BaSbAs [Amm2]
functional: r²SCAN
first-shell Sb bond distance (max.): 3.698 Å

TaNb2Sb3 [Imm2], at 3 GPa
functional: r²SCAN
first-shell Sb bond distance (max.): 2.793 Å
ΔV/V_0: -2.090 %

CdIn2GeSbAs3 [Cm], -1.5% uniaxial strain along [010]
functional: r²SCAN
first-shell Sb bond distance (max.): 2.805 Å
mean strain normal to the load axis: 0.449 %

Ca2MgAsSb [Cmc21], at 2 GPa
functional: r²SCAN
first-shell Sb bond distance (max.): 3.230 Å
ΔV/V_0: -4.267 %

Al2AsSb [Pmn21], at 4.5 GPa
functional: r²SCAN
first-shell Sb bond distance (max.): 2.610 Å
ΔV/V_0: -5.975 %

Ca2BiSb2 [Immm], +2.4% biaxial strain in the (100) plane
functional: r²SCAN
first-shell Sb bond distance (max.): 3.515 Å
relative change in the (100) interplanar spacing: -2.221 %

ordered In0.25Ga0.25Al0.5Sb0.5As0.5 [Cm], +2.4% uniaxial strain along [010]
functional: HSE06
first-shell Sb bond distance (max.): 2.806 Å
mean strain normal to the load axis: -0.585 %

Ga2Al2P3Sb [C2], at 1.5 GPa
functional: HSE06
first-shell Sb bond distance (max.): 2.591 Å
ΔV/V_0: -1.821 %

ordered AlAs0.2Sb0.8 [Imm2], at 0.5 GPa
functional: r²SCAN
first-shell Sb bond distance (max.): 2.673 Å
ΔV/V_0: -0.830 %

Bi3SbS4Br4 [P1], -1.2% biaxial strain in the (100) plane
functional: r2SCAN+D3(BJ)
first-shell Sb bond distance (max.): 2.545 Å
relative change in the (100) interplanar spacing: 1.091 %

ordered In0.8Al0.2P0.6Sb0.4 [Imm2], at 8 GPa
functional: HSE06
first-shell Sb bond distance (max.): 2.683 Å
ΔV/V_0: -9.938 %

ordered In0.6Ga0.4P0.4Sb0.6 [C2], -0.8% biaxial strain in the (010) plane
functional: r²SCAN
first-shell Sb bond distance (max.): 2.822 Å
relative change in the (010) interplanar spacing: 0.777 %

Ba4Pt2ZnCuSb4 [Imm2], -2% uniaxial strain along [001]
functional: r²SCAN
first-shell Sb bond distance (max.): 2.707 Å
mean strain normal to the load axis: 0.610 %

BiSbSe2Te [P21/m], at 1 GPa
functional: r2SCAN+D3(BJ)
first-shell Sb bond distance (max.): 2.759 Å
ΔV/V_0: -2.999 %

In3AlAs2Sb2 [Pmm2], +2% uniaxial strain along [010]
functional: r²SCAN
first-shell Sb bond distance (max.): 2.804 Å
mean strain normal to the load axis: -0.549 %

Ga2NSb [Pmc21], +1.2% uniaxial strain along [100]
functional: r²SCAN
first-shell Sb bond distance (max.): 2.682 Å
mean strain normal to the load axis: -0.338 %

GaBAsSb [Pmm2]
functional: r²SCAN
first-shell Sb bond distance (max.): 2.562 Å

B3PAsSb [Cm], +1.6% uniaxial strain along [100]
functional: r²SCAN
first-shell Sb bond distance (max.): 2.303 Å
mean strain normal to the load axis: -0.163 %

ordered In0.5Ga0.5P0.5Sb0.5 [Pmm2], +1.5% uniaxial strain along [100]
functional: HSE06
first-shell Sb bond distance (max.): 2.772 Å
mean strain normal to the load axis: -0.369 %